First-principles data

Crystal & Space group & Case & Theory & Remark & EA [eV] & experimental value \\
\hline
CGeSi$_{2}$ & P3m1, No. 156 & (11-20)-oriented surface, 6.8 Å film & DFT-PBEsol & - & 4.39 & - \\
O$_{3}$Sn$_{2}$Zn & P2$_{1}$/m, No. 11 & 2D sheet, 2 layers & PBE+D3(BJ) & - & 3.14 & - \\
rock-salt yttrium nitride & - & (110)-oriented surface, 3.5 Å film & SCAN & - & 1.75 & - \\
BiSb$_{3}$Se$_{6}$ & - & 2D sheet & DFT-r2SCAN & - & 4.81 & - \\
WZ gallium arsenide & - & (11-20)-oriented surface, 12.0 Å film & DFT-r2SCAN & - & 3.80 & GaAs (F-43m): electron affinity 4.07 eV (300 K) \\
silver aluminum sulfide (AgAlS$_{2}$) & P3m1, No. 156 & (11-20)-oriented surface, 15.7 Å film & DFT-PBEsol & - & 4.26 & - \\
PtSe$_{6}$SnTi & Cm, No. 8 & 2D sheet, 1 layer & DFT (LDA) & - & 5.08 & - \\
2H-copper aluminum oxide & P6$_{3}$/mmc, No. 194 & (11-20)-oriented surface, 5.7 Å film & DFT-PBEsol & - & 3.26 & - \\
BrClNi & R3m, No. 160 & 2D sheet, 2 layers & DFT-r2SCAN & doubtful & 4.74 & - \\
Ca2PI & R-3m & (11-20) surface, 12.9 Å film & DFT-r2SCAN & - & 2.17 & - \\
HfO$_{4}$Sn & Cmmm, No. 65 & (100)-oriented surface, 10.2 Å film & DFT (LDA) & - & 6.47 & - \\
Br$_{6}$Cu$_{2}$Re & R-3, No. 148 & 2D sheet, 1 layer & rev-vdW-DF2 & - & 5.42 & - \\
As$_{2}$Be$_{2}$Mg & P-3m1, No. 164 & (11-20)-oriented surface, 7.5 Å film & HSE06@PBE & - & 3.39 & - \\
GeSb$_{2}$Se$_{2}$Te$_{2}$ & R3m, No. 160 & 2D sheet, 1 layer & TPSS & doubtful & 4.07 & - \\
SnGeS4 & P2/m & sheet, 1 layer & PBE0@PBE & - & 4.97 & - \\
2H-tin disulfide & - & 2D sheet, 2 layers & PBE+D3(BJ) & - & 5.26 & SnS2 (P-3m1): electron affinity 4.16 eV (single crystal, 300 K, slight surface contamination, possible band bending, XPS and IPES) \\
CaC2-type barium peroxide & - & (001)-oriented surface, 13.7 Å film & DFT-r2SCAN & - & 1.81 & - \\
ordered CdS$_{0.4}$Se$_{0.2}$Te$_{0.4}$ & R3m, No. 160 & (11-20)-oriented surface, 8.7 Å film & DFT-PBEsol & - & 4.19 & - \\
PdSSe & Pca2$_{1}$, No. 29 & (100)-oriented surface, 8.5 Å film & DFT-PBEsol & - & 5.07 & - \\
Ag$_{2}$BaS$_{2}$ & P-3m1, No. 164 & (11-20)-oriented surface, 8.8 Å film & DFT-PBE & - & 3.02 & - \\
BaCeO3 & Pnma & (001) surface, 6.2 Å film & DFT-r2SCAN & - & 2.66 & - \\
C & Fd-3m & (111) surface, 16.5 Å film, hydrogen-capped & DFT-PBE & - & 0.83 & - \\
GeBiSbTe4 & No. 12 & sheet, 2 layers & optB86b-vdW & - & 4.33 & - \\
GeSSe$_{5}$Sn$_{2}$ & - & 2D sheet & revPBE+D3(BJ) & doubtful & 5.27 & - \\
Ga3Al2P2As3 & Imm2 & (100) surface, 4.0 Å film & HSE06@PBE & - & 3.42 & - \\
ordered W$_{0.5}$Mo$_{0.5}$Se$_{2}$ & Pmmn, No. 59 & 2D sheet, 1 layer & DFT-PBE & - & 3.65 & - \\
BCLa & I4mm, No. 107 & (100)-oriented surface, 9.9 Å film & r2SCAN+SOC & - & 1.71 & - \\
wurtzite aluminum phosphide & - & (10-10)-oriented surface, 10.0 Å film & AM05 & - & 3.80 & - \\
calcium molybdate (CaMoO$_{4}$) & I4$_{1}$/a, No. 88 & (001)-oriented surface, 11.1 Å film & DFT-HSE06 & - & 3.63 & - \\
ordered InSe$_{0.75}$S$_{0.25}$ & Pm, No. 6 & 2D sheet, 1 layer & r2SCAN+D3(BJ) & doubtful & 4.20 & - \\
galena (lead sulfide) & Fm-3m, No. 225 & (110)-oriented surface, 8.3 Å film & DFT-PBEsol & - & 3.37 & PbS (Fm-3m): electron affinity 4.6 eV (300 K) \\
Al$_{3}$GaN$_{3}$P & P3m1, No. 156 & (11-20)-oriented surface, 4.9 Å film & DFT-PBEsol & - & 3.81 & - \\